According to LAK on r2SCAN geometries, an O atom (bonded to 4 Zn; 3.98 Å from the defect) at an O vacancy holding two H (charge +2; as one H on metal and a hydroxyl; the missing O was bonded to 2 In and 2 Zn; nearest metals Zn at 1.8 Å, In at 2.4 Å, In at 2.4 Å, Zn at 2.8 Å and Zn at 3.6 Å) in amorphous In-Zn oxide (In:Zn = 1:5) (remark: such values missed their lab check; a learned potential made the glass) has a ¹⁷O quadrupolar coupling constant C_Q of 1.78 MHz.

At the LAK on r2SCAN geometries level, an O atom (bonded to 3 Ga; 1.63 Å from the defect) at an O vacancy holding two H (charge +2; as one H on metal and a hydroxyl; the missing O was bonded to 3 Ga; nearest metals Ga at 1.6 Å, Ga at 2.6 Å, Ga at 3.0 Å, Ga at 3.3 Å and Ga at 3.3 Å) in amorphous Ga-Zn-O with Ga:Zn = 5:1 (remark: such values missed their lab check; a learned potential made the glass) shows a ¹⁷O quadrupolar coupling constant C_Q of 3.11 MHz.

According to HSE06 on r2SCAN geometries, an O atom (bonded to 4 In; 2.54 Å from the defect) at an O vacancy holding two H (charge +2; as one H on metal and a hydroxyl; the missing O was bonded to 1 In and 2 Zn; nearest metals Zn at 1.9 Å, Zn at 2.0 Å, In at 2.2 Å, Zn at 2.7 Å and Zn at 3.1 Å) in In-Ga-Zn oxide (amorphous, 5:1:6 metal atomic ratio) (remark: such values missed their lab check; a learned potential made the glass) has a ¹⁷O quadrupolar coupling constant C_Q of -2.10 MHz.

According to r2SCAN, an O atom (bonded to 2 In and 1 Ga at 1.91 to 2.05 Å) in In-Ga-Zn oxide (amorphous, 2:3:1 metal atomic ratio) (defect-free, quenched sample 4) (remark: such values missed their lab check; a learned potential made the glass) has a ¹⁷O quadrupolar coupling constant C_Q of 5.57 MHz and a quadrupolar asymmetry of 0.16.

According to r2SCAN, an O atom (bonded to 2 In and 2 Ga; 2.64 Å from the defect) at an O vacancy (charge +2; the missing O was bonded to 3 Ga; nearest metals Ga at 2.2 Å, Ga at 2.5 Å, Ga at 2.6 Å, Ga at 2.8 Å and Ga at 3.1 Å) in amorphous In-Ga-O with In:Ga = 2:1 (remark: such values missed their lab check; a learned potential made the glass; the structure isn't a minimum in HSE06) has a ¹⁷O quadrupolar coupling constant C_Q of 2.88 MHz and a quadrupolar asymmetry of 0.74.

According to LAK on r2SCAN geometries, an O atom (bonded to 2 In and 1 Ga; to 3 In and 1 Ga without the defect; 3.02 Å from the defect) at an O vacancy holding one H (charge +1; as H on metal; the missing O was bonded to 4 In; nearest metals In at 1.9 Å, In at 2.3 Å, In at 2.6 Å, In at 2.8 Å and In at 3.3 Å) in amorphous In-Ga-O with In:Ga = 3:1 (remark: such values missed their lab check; a learned potential made the glass) has a ¹⁷O quadrupolar coupling constant C_Q of -4.02 MHz.

At the HSE06 on r2SCAN geometries level, an O atom (bonded to 1 Ga and 2 Zn; to 2 Ga and 2 Zn without the defect; 2.79 Å from the defect) at interstitial H (charge -1; as a hydroxyl; nearest metals Ga at 2.3 Å, Ga at 2.5 Å, Ga at 2.5 Å, Ga at 2.9 Å and In at 3.3 Å) in In-Ga-Zn oxide (amorphous, 1:4:1 metal atomic ratio) (remark: such values missed their lab check; a learned potential made the glass; metals trap two of the electrons, and in HSE06 such forms are almost never as stable as charge +1; includes a lasting rearrangement of the glass) shows a ¹⁷O quadrupolar coupling constant C_Q of 4.98 MHz.

At the r2SCAN level, an O atom (bonded to 3 In; 3.17 Å from the defect) at an O vacancy holding two H (charge +2; as one H on metal and a hydroxyl; the missing O was bonded to 1 In, 1 Ga and 1 Zn; nearest metals Ga at 1.7 Å, In at 2.3 Å, Zn at 2.4 Å, In at 3.3 Å and Zn at 3.4 Å) in In-Ga-Zn oxide (amorphous, 2:1:2 metal atomic ratio) (remark: such values missed their lab check; a learned potential made the glass) shows a ¹⁷O quadrupolar coupling constant C_Q of 3.35 MHz and a quadrupolar asymmetry of 0.73.

At the r2SCAN level, an O atom (bonded to 2 In and 1 Ga at 1.89 to 2.10 Å) in amorphous In-Ga-O with In:Ga = 1:2 (defect-free, quenched sample 5) (remark: such values missed their lab check; a learned potential made the glass) shows a ¹⁷O quadrupolar coupling constant C_Q of 4.99 MHz and a quadrupolar asymmetry of 0.54.

At the HSE06 on r2SCAN geometries level, an O atom (bonded to 3 Ga; 3.64 Å from the defect) at an O vacancy holding one H (charge -1; as H on metal; the missing O was bonded to 3 Ga; nearest metals Ga at 1.9 Å, Ga at 2.0 Å, Ga at 2.2 Å, Ga at 3.0 Å and Ga at 3.2 Å) in Ga2O3 (amorphous) (remark: such values missed their lab check; a learned potential made the glass; metals trap two of the electrons) shows a ¹⁷O quadrupolar coupling constant C_Q of 5.54 MHz.

According to r2SCAN, an O atom (bonded to 1 In and 3 Zn; 2.72 Å from the defect) at an O vacancy holding two H (charge +2; as one H on metal and a hydroxyl; the missing O was bonded to 4 In; nearest metals In at 2.2 Å, In at 2.2 Å, In at 2.5 Å, Zn at 3.0 Å and In at 3.1 Å) in In-Ga-Zn oxide (amorphous, 2:1:3 metal atomic ratio) (remark: such values missed their lab check; a learned potential made the glass; includes a lasting rearrangement of the glass) has a ¹⁷O quadrupolar coupling constant C_Q of -1.91 MHz and a quadrupolar asymmetry of 0.53.

At the HSE06 on r2SCAN geometries level, an O atom (bonded to 3 Zn; 2.99 Å from the defect) at an O vacancy (charge +2; the missing O was bonded to 1 Ga and 3 Zn; nearest metals Zn at 2.1 Å, Zn at 2.3 Å, Zn at 2.5 Å, Ga at 3.1 Å and Zn at 3.3 Å) in amorphous Ga-Zn-O with Ga:Zn = 1:2 (remark: such values missed their lab check; a learned potential made the glass; includes a lasting rearrangement of the glass) shows a ¹⁷O quadrupolar coupling constant C_Q of 6.19 MHz.

At the LAK on r2SCAN geometries level, an O atom (bonded to 3 Zn; 3.39 Å from the defect) at an O vacancy holding one H (charge +1; as H on metal; the missing O was bonded to 2 Ga and 1 Zn; nearest metals Ga at 1.8 Å, Ga at 1.8 Å, Zn at 2.6 Å, Zn at 3.2 Å and Ga at 3.4 Å) in amorphous In-Ga-Zn oxide (In:Ga:Zn = 1:3:6) (remark: such values missed their lab check; a learned potential made the glass) shows a ¹⁷O quadrupolar coupling constant C_Q of 3.88 MHz.

At the r2SCAN level, an O atom (bonded to 2 Ga and 1 Zn; 3.32 Å from the defect) at an O vacancy (charge +2; the missing O was bonded to 2 In, 1 Ga and 1 Zn; nearest metals Ga at 2.0 Å, In at 2.1 Å, Zn at 2.2 Å, In at 2.2 Å and In at 3.4 Å) in In-Ga-Zn oxide (amorphous, 3:2:1 metal atomic ratio) (remark: such values missed their lab check; a learned potential made the glass) shows a ¹⁷O quadrupolar coupling constant C_Q of 5.71 MHz and a quadrupolar asymmetry of 0.26.

According to LAK on r2SCAN geometries, an O atom (bonded to 1 In, 1 Ga and 1 Zn; 3.03 Å from the defect) at an O vacancy holding one H (charge -1; as H on metal; the missing O was bonded to 2 In, 1 Ga and 1 Zn; nearest metals Zn at 2.0 Å, In at 2.2 Å, In at 2.3 Å, Ga at 2.5 Å and Ga at 3.3 Å) in In-Ga-Zn oxide (amorphous, 4:1:1 metal atomic ratio) (remark: such values missed their lab check; a learned potential made the glass; it may ionize in a larger cell; metals trap two of the electrons, and in HSE06 such forms are almost never as stable as charge +1) has a ¹⁷O quadrupolar coupling constant C_Q of 4.26 MHz.

According to HSE06 on r2SCAN geometries, an O atom (bonded to 3 Ga; 3.80 Å from the defect) at an O vacancy (charge 0; the missing O was bonded to 4 Ga; nearest metals Ga at 1.5 Å, Ga at 2.0 Å, Ga at 2.3 Å, Ga at 2.4 Å and Ga at 3.3 Å) in amorphous In-Ga-O with In:Ga = 1:5 (remark: such values missed their lab check; a learned potential made the glass) has a ¹⁷O quadrupolar coupling constant C_Q of 3.14 MHz.

According to r2SCAN, an O atom (of a hydroxyl; neighbours In at 2.16 Å (which has 6 O), In at 2.19 Å (6 O), In at 2.40 Å (4 O); H at 0.970 Å; 0.97 Å from the defect) at interstitial H (charge -1; as a hydroxyl; nearest metals In at 2.5 Å, In at 2.5 Å, In at 2.6 Å, In at 2.8 Å and Ga at 3.0 Å) in amorphous In-Ga-O with In:Ga = 1:1 (remark: such values missed their lab check; a learned potential made the glass; metals trap two of the electrons, and in HSE06 such forms are almost never as stable as charge +1; includes a lasting rearrangement of the glass) has a ¹⁷O quadrupolar coupling constant C_Q of -5.99 MHz and a quadrupolar asymmetry of 0.22.

According to HSE06 on r2SCAN geometries, an O atom (bonded to 1 In, 1 Ga and 1 Zn; 2.80 Å from the defect) at an O vacancy with one H 4.0 Å away (charge -1; as H on metal; the missing O was bonded to 1 In, 1 Ga and 1 Zn; the metals nearest to the vacant site are Ga at 1.4 Å, In at 1.7 Å, Zn at 2.2 Å, Zn at 3.3 Å and In at 3.5 Å) in InGaZnO4 (amorphous) (remark: such values missed their lab check; a learned potential made the glass; metals trap two of the electrons, and in HSE06 such forms are almost never as stable as charge +1) has a ¹⁷O quadrupolar coupling constant C_Q of 5.09 MHz.

At the r2SCAN level, an O atom (bonded to 3 In and 1 Ga; 3.47 Å from the defect) at interstitial H (charge -1; as H on metal; nearest metals In at 1.7 Å, Zn at 2.2 Å, Ga at 3.0 Å, In at 3.1 Å and In at 3.5 Å) in amorphous In-Ga-Zn oxide (In:Ga:Zn = 10:1:1) (remark: such values missed their lab check; a learned potential made the glass; usually not the lowest form at this charge; includes a lasting rearrangement of the glass) shows a ¹⁷O quadrupolar coupling constant C_Q of -1.93 MHz and a quadrupolar asymmetry of 0.81.

According to HSE06 on r2SCAN geometries, an O atom (bonded to 2 In and 1 Zn; 3.83 Å from the defect) at an O vacancy holding one H (charge +1; as H on metal; the missing O was bonded to 3 In and 1 Zn; nearest metals In at 2.1 Å, In at 2.2 Å, Zn at 2.6 Å, In at 2.7 Å and Zn at 2.9 Å) in In-Ga-Zn oxide (amorphous, 3:1:1 metal atomic ratio) (remark: such values missed their lab check; a learned potential made the glass) has a ¹⁷O quadrupolar coupling constant C_Q of 6.30 MHz.

According to LAK on r2SCAN geometries, an O atom (bonded to 3 In; 2.87 Å from the defect) at an O vacancy (charge +2; the missing O was bonded to 4 In; nearest metals In at 2.4 Å, In at 2.5 Å, In at 2.5 Å, In at 2.7 Å and Zn at 3.5 Å) in amorphous In-Zn-O with In:Zn = 2:1 (remark: such values missed their lab check; a learned potential made the glass) has a ¹⁷O quadrupolar coupling constant C_Q of 4.94 MHz.

At the LAK on r2SCAN geometries level, an O atom (bonded to 2 In and 1 Zn; to 3 In without the defect; 2.96 Å from the defect) at interstitial H (charge -1; as H on metal; nearest metals Zn at 1.6 Å, Ga at 1.8 Å, Zn at 2.9 Å, Ga at 3.0 Å and Ga at 3.3 Å) in In-Ga-Zn oxide (amorphous, 1:1:2 metal atomic ratio) (remark: such values missed their lab check; a learned potential made the glass; usually not the lowest form at this charge; includes a lasting rearrangement of the glass) shows a ¹⁷O quadrupolar coupling constant C_Q of 4.57 MHz.

According to LAK on r2SCAN geometries, an O atom (bonded to 1 Ga and 3 Zn; 3.70 Å from the defect) at interstitial H (charge +1; as a hydroxyl; nearest metals Zn at 2.4 Å, Zn at 2.5 Å, Zn at 2.5 Å, Zn at 2.6 Å and Zn at 2.8 Å) in amorphous Ga-Zn-O with Ga:Zn = 1:5 (remark: such values missed their lab check; a learned potential made the glass; includes a lasting rearrangement of the glass) has a ¹⁷O quadrupolar coupling constant C_Q of 2.27 MHz.

At the HSE06 on r2SCAN geometries level, an O atom (bonded to 4 In; 3.99 Å from the defect) (the higher in coupling of 2 such) at interstitial H (charge -1; as a hydroxyl; nearest metals In at 2.4 Å, In at 2.5 Å, In at 2.7 Å, In at 2.9 Å and In at 2.9 Å) in In2O3 (amorphous) (remark: such values missed their lab check; a learned potential made the glass; it may ionize in a larger cell; metals trap two of the electrons, and in HSE06 such forms are almost never as stable as charge +1; includes a lasting rearrangement of the glass) shows a ¹⁷O quadrupolar coupling constant C_Q of 3.45 MHz.